Computed values

## Ta3CrTe7Se, sheet
DFT-r2SCAN results
remark: doubtful: it includes the strain energy of another functional's geometry
energy of mixing from Ta3CrSe8 and Ta3CrTe8 as such sheets: 48.98 meV/atom